DFT results

compound; space group; system; method; remark; result
α-cristobalite SiO2(101) with 4.9 single silanols per nm²; -; band of the symmetric C-H stretch of CH3 bonded to Hf (one mode per cell) at the reacting site after the step O-H* + HfCp2Me2 → O-Hf(C5H5)2Me* + CH4, 1.6 nm² cell; rev-vdW-DF2; "such values missed their lab check in r2SCAN+rVV10; the product may have lower forms"; harmonic frequency 2897 cm^-1
bare Al(111); -; "band of the Al-F stretch of F bonded to Al and Mo (mixed with the Mo-F stretch of F bonded to Mo; the higher in wavenumber of 2 such; one mode per cell) at the reacting site after the step MoF6 → MoF5* + F*, 1.1 nm² cell"; PBEsol; "such values missed their lab check in r2SCAN+rVV10; the product may have lower forms"; harmonic frequency 559 cm^-1
Si(100)-(2×1), with one NH2 and one H on each dimer, and every NH2 on the same side of the row; -; "band of the N-C stretch of CH2 bonded to C and N (mixed with the N-C stretch of CH3 bonded to N; the higher in wavenumber of 2 such; 3 modes per cell) at the reacting site after the step N-H* + Hf(NEtMe)4 → N-Hf(NEtMe)3* + HNEtMe, 1.2 nm² cell"; PBEsol; the product may have lower forms; mean harmonic wavenumber weighted by IR intensity 1171 cm^-1
zinc-blende AlAs; F-43m; O on As's site next to interstitial H, charge +2, Cs symmetry, local vibrational mode: the 2nd highest of 7, a bend or wag of H across its bond to O; HSE06 at r²SCAN's lattice; -; harmonic frequency calculated in the 64-atom host supercell with one k-point 1095 cm^-1
monoclinic HfO2; P21/c; Ca on Hf's site next to S on O's site, charge +4, at a 3-fold site of O, C1 symmetry, local vibrational mode: the highest of 3, mainly a stretch of O-S; r2SCAN; "its lab check passed, but had no case like this; the structure may be metastable in r2SCAN"; "harmonic vibrational frequency 919 cm^-1; ω_harm (³²S → ³⁴S at the defect S atom) 910 cm^-1; harmonic wavenumber after ¹⁶O → ¹⁸O isotopic substitution of one oxygen atom 1.55 Å from the defect's sulfur 894 cm^-1"
hydroxylated monoclinic ZrO2(001), with 7.5 bridging OH per nm²; -; gain peak (mostly the O-H stretch of OH bonded to two Zr) in the infrared difference spectrum (after less before, reacting groups only, field normal to the surface, 20 cm-1 line width) of the step O-H* + MoO2Cl2 → O-MoO2Cl* + HCl, 1.1 nm² cell; r²SCAN+rVV10; "such values missed their lab check in r2SCAN+rVV10; the product may have lower forms"; harmonic frequency 3830 cm^-1
Si0.5Ge0.5(100)-(2×1), with one H on each dimer atom; -; band of the Ge-H stretch of GeH bonded to Ge and two Si (one mode per cell) at the reacting site after the step Si-H* + Hf(NEtMe)4 → Si-Hf(NEtMe)3* + HNEtMe, 1.2 nm² cell; rev-vdW-DF2; "one random arrangement of the alloy; the product may have lower forms"; harmonic frequency 1960 cm^-1
bare Mo(110); -; "band of the skeletal bend at C bonded to O and W (mixed with the skeletal bend at W bonded to five C and four Mo; skeletal bend at C bonded to three Mo, O and W; 3 modes per cell) at the reacting site after the step W(CO)6 → W(CO)5* + CO*, 1.1 nm² cell"; PBEsol; "such values missed their lab check in r2SCAN+rVV10; the product may have lower forms"; mean harmonic wavenumber weighted by IR intensity 504 cm^-1
2H-WS2; -; C_S–V_W pair, 2H polytype, at the measured lattice, charge -2, C1 symmetry, local vibrational mode: the highest of 4; RPBE; -; harmonic vibrational frequency 761 cm^-1
β-phase Si3N4 (0001) surface with areal densities of 6.0 OH/nm² and 6.0 NH/nm²; -; "band of the bend of OH bonded to Si (mixed with the Si-O stretch of OH bonded to Si; the lower in wavenumber of 2 such; one mode per cell) at the reacting site after the step O-H* + HfCl4 → O-HfCl3* + HCl, 1.5 nm² supercell"; r²SCAN+rVV10; "such values missed their lab check in r2SCAN+rVV10; the product may have lower forms"; harmonic frequency 843 cm^-1
ZnTe; F-43m; Al on Zn's site next to interstitial H, charge 0, C3v symmetry, local vibrational mode: the 3rd highest of 3, 2-fold degenerate; r2SCAN; -; "harmonic vibrational frequency 318 cm^-1; harmonic frequency calculated in the 64-atom host supercell with one k-point 313 cm^-1"
Ru(0001) (clean); -; band of the symmetric W-C stretch of C bonded to O and W (one mode per cell) at the reacting site after the step W(CO)6 → W(CO)5* + CO*, 1.0 nm² supercell; rev-vdW-DF2; "such values missed their lab check in r2SCAN+rVV10; the product may have lower forms"; harmonic frequency 427 cm^-1
Ir(111) covered by a quarter monolayer of fcc-hollow O in a (2×2) structure; -; "band of the bend of OH bonded to two Ir (mixed with the skeletal bend at CH bonded to two C and Ru; the lower in wavenumber of 2 such; one mode per cell) at the reacting site after the step Ru(EtCp)2 → C14H17Ru* + H* (Ru(EtCp)2 dissociates at a C-H bond of an ethyl's CH3), 1.0 nm² supercell"; PBEsol; "such values missed their lab check in r2SCAN+rVV10; the product may have lower forms"; harmonic frequency 636 cm^-1
zincblende GaAs; F-43m; B_Ga–H_i pair, charge +1, Cs symmetry, local vibrational mode: the 5th highest of 6, shared by the defect's B and H; r2SCAN; the structure may be metastable in r2SCAN; "harmonic vibrational frequency 471 cm^-1; harmonic wavenumber with deuterium substituted for the hydrogen atom of the defect 387 cm^-1; mode wavenumber in the harmonic approximation (defect B as B-10 rather than B-11) 484 cm^-1"
zinc-blende InP; F-43m; interstitial P, charge +1, Cs symmetry, local vibrational mode: the 2nd highest of 7 found about its light atoms; RPBE at r²SCAN's lattice; -; harmonic frequency calculated in the 64-atom host supercell with one k-point 394 cm^-1
bare Cu(111); -; "band of the C-O stretch of CO bonded to Mo (the lower in wavenumber of 2 such; 4 modes per cell) at the reacting site after the step Mo(CO)6 → Mo(CO)5* + CO*, 0.9 nm² cell"; r²SCAN+rVV10; "such values missed their lab check in r2SCAN+rVV10; the product may have lower forms"; mean harmonic wavenumber weighted by IR intensity 2022 cm^-1
H-passivated Ge(100)-2×1 surface made up of H–Ge–Ge–H dimers; -; "band of the C-H stretch of CH3 bonded to N (the lower in wavenumber of 2 such; one mode per cell) at the reacting site after the step Ge-H* + Hf(NEtMe)4 → Ge-NEtMe* + HfH(NEtMe)3, 1.3 nm² supercell"; PBEsol; the product may have lower forms; harmonic frequency 2850 cm^-1
a-InGaZnO4 with 6.9 surface OH sites per nm²; -; "band of the symmetric Si-Cl stretch of Cl bonded to Si (mixed with the Si-Si stretch of Si bonded to three Cl and Si; the highest in wavenumber of 3 such; one mode per cell) at the reacting site after the step O-H* + Si2Cl6 → O-Si(SiCl3)Cl2* + HCl (SiCl3 = trichlorosilyl), 1.2 nm² supercell"; PBEsol; "such values missed their lab check in r2SCAN+rVV10; one small patch, and a learned potential made the glass; the product may have lower forms"; harmonic frequency 594 cm^-1
Ag(111) (clean); -; gain peak (mostly the symmetric C-H stretch of CH3 bonded to Si) in the infrared difference spectrum (after less before, reacting groups only, field normal to the surface, 20 cm-1 line width) of the step SiMe3(NMe2) → SiMe3* + NMe2*, 1.2 nm² supercell; r²SCAN+rVV10; "such values missed their lab check in r2SCAN+rVV10; the product may have lower forms"; harmonic frequency 2974 cm^-1
wurtzite GaN; P6_3mc; B_Ga–Ca_Ga pair, charge 0, Cs symmetry, local vibrational mode: the highest of 9, mainly a stretch of N-B; PBEsol at r²SCAN's lattice; -; harmonic vibrational frequency 1091 cm^-1
cubic Y2O3; Ia-3; N_O–Si_Y pair, charge 0, C1 symmetry, local vibrational mode: the 2nd highest of 4, mainly a stretch of O-Si; PBEsol at r²SCAN's lattice; its lab check passed, but had no case like this; harmonic vibrational frequency 678 cm^-1
cubic ZnSe; -; Cl_Se–In_Zn pair, charge 0, Cs symmetry, local vibrational mode: the only one; r2SCAN; the structure may be metastable in r2SCAN; "harmonic vibrational frequency 265 cm^-1; harmonic frequency calculated in the 64-atom host supercell with one k-point 266 cm^-1; ν̃_harm (³⁵Cl → ³⁷Cl at the defect's Cl) 261 cm^-1"
hydroxylated hexagonal La2O3(0001), with 10.0 OH per nm²; -; band of the antisymmetric C-H stretch of CH3 bonded to Si (6 modes per cell) at the reacting site after the step O-H* + SiMe3(NMe2) → O-SiMe3* + HNMe2, 1.2 nm² cell; r²SCAN+rVV10; "such values missed their lab check in r2SCAN+rVV10; one of several forms of this termination; the product may have lower forms"; "mean harmonic wavenumber weighted by IR intensity 3078 cm^-1; anharmonic wavenumber estimated from a Morse potential 2950 cm^-1; vibrational wavenumber in the harmonic approximation with hydrogen exchanged for deuterium 2276 cm^-1"
Rh(111) (clean); -; band of the antisymmetric Mo-Cl stretch of Cl bonded to Mo and Rh (one mode per cell) at the reacting site after the step MoCl5 → MoCl4* + Cl*, 1.0 nm² supercell; PBEsol; "such values missed their lab check in r2SCAN+rVV10; the product may have lower forms"; harmonic frequency 318 cm^-1
AlN(10-10) with 1 ML NH2 atop surface Al and 1 ML H atop surface N (one per site); -; band of the N-H stretch of weakly hydrogen-bonded NH bonded to Al and Hf (one mode per cell) at the reacting site after the step N-H* + Hf(NEtMe)4 → N-Hf(NEtMe)3* + HNEtMe, 0.9 nm² supercell; PBEsol; the product may have lower forms; harmonic frequency 3295 cm^-1
3C-GaP; -; O_P–O_P pair, charge -2, C1 symmetry, local vibrational mode: the 3rd highest of 5, shared by the defect's O and O; HSE06 at r²SCAN's lattice; the cell may be too small; harmonic frequency calculated in the 64-atom host supercell with one k-point 468 cm^-1